Computed values

We ran HSEsol on rhombohedral Ba7EuZr2Ti6O24 [#160] (remark: the magnetic order is undecided) and found that its largest local moment is 6.82 μB, its volume magnetization μ0M is 0.16 T and its E(lowest non-FM order) − E(FM) is 0.0 meV per magnetic atom.
When monoclinic Cr2SnF8 [#13] is calculated with r2SCAN meta-GGA, the largest local moment is 2.39 μB, the volume magnetization μ0M is 0.00 T and the E(lowest non-FM order) − E(FM) is -4 meV per magnetic atom.
We ran r2SCAN meta-GGA on monoclinic TaNb2O6 [#14] and found that its largest local moment is 0.19 μB, its volume magnetization μ0M is 0.00 T and its E(lowest non-FM order) − E(FM) is -3 meV per magnetic atom.
We ran r²SCAN+rVV10 on orthorhombic NiSeS [#31] and found that its largest local moment is 1.21 μB, its volume magnetization μ0M is 0.00 T and its E(lowest non-FM order) − E(FM) is -141 meV per magnetic atom.
We ran r2SCAN meta-GGA on monoclinic PtAl7F24 [#12] (remark: the magnetic order is undecided) and found that its largest local moment is 0.56 μB, its volume magnetization μ0M is 0.03 T and its E(lowest non-FM order) − E(FM) is 0.0 meV per magnetic atom.
When trigonal GdMg3Mo6O15N [#156] is calculated with r²SCAN+U (remark: the magnetic order is undecided), the largest local moment is 6.80 μB and the volume magnetization μ0M is 0.00 T.
When Mn8TiSi15O40 [P-1] is calculated with r²SCAN+U (remark: the magnetic order is undecided), the largest local moment is 4.18 μB, the volume magnetization μ0M is 0.00 T and the E(lowest non-FM order) − E(FM) is -3 meV per magnetic atom.
We ran HSEsol on rhombohedral Pb8Zr7TcO24 [#146] and found that its largest local moment is 1.68 μB and its volume magnetization μ0M is 0.06 T.